Computed values

At the DFT (r2SCAN) level, HgMg5S3Se3 (P3m1) shows a lowest Γ-point phonon frequency excluding acoustic modes (imaginary reported as negative) of 23.16 cm^-1, an average high-frequency dielectric constant of 4.639 and a zero-frequency electronic refractive index (directional average) of 2.154.

At the DFT (r2SCAN) level, W₂TiSi₂C₅ (R3m) (+1% [0001] uniaxial strain) shows an average lateral strain of -0.245 %.

At the optB86b-vdW level, LuC8 (P6/mmm) shows a formation enthalpy of 0.0 eV per atom.

At the DFT (LDA) level, NbIrNiZn (I4̄m2) shows an average DOS within approximately ±0.2 eV of the Fermi level of 0.591 states/eV per atom and a ⟨v_F⟩ of 1.890 10⁵ m/s.

According to hybrid DFT (HSE06), GaAl₂As₃ (I4̄m2) (at 3 GPa) has a calculated E_gap of 2.0 eV.

At the r2SCAN+D3(BJ)-ATM level, BaCdOPo (P6₃mc) ((101̄0) in-plane biaxial strain of +2.25%, no out-of-plane cell relaxation) shows a calculated minimum direct energy gap of 1.051 eV.

According to EAM (force field), gamma-titanium aluminide (-1% [001] uniaxial strain) has an average volume per atom of 17 Å^3/atom.

At the TM level, Ta₂GaGe (R3m) shows an average volume per atom of 17 Å^3/atom.